{"formula": "In17PaMo2TcO36", "sg": "P1", "xc": "DFT (r2SCAN)", "average volume per atom [Å3/atom]": 12.5}
{"formula": "Ti16C5N3", "sg": "Cm, monoclinic", "xc": "DFT (r2SCAN)", "magnetic moment [μB/atom]": 0.00}
{"formula": "Rb4SrO2(O2)", "sg": "Cccm, orthorhombic", "xc": "hybrid DFT (HSE06)", "computed minimum vertical gap between the valence and conduction bands [eV]": 3.11, "bandgap calculated with spin–orbit coupling (SOC) [eV]": 3.11, "density [g cm⁻³]": 3.83, "energy above the lowest-energy combination of other phases [meV/atom]": 46}
{"formula": "CaSn2Te3", "sg": "Cmmm, orthorhombic", "xc": "DFT (r2SCAN)", "density [g cm⁻³]": 5.53, "energy above the lowest-energy combination of other phases [meV/atom]": 89, "energy of cohesion [eV/atom]": 3.29, "electronic density of states at the Fermi level N(E_F) [per eV per atom]": 0.07}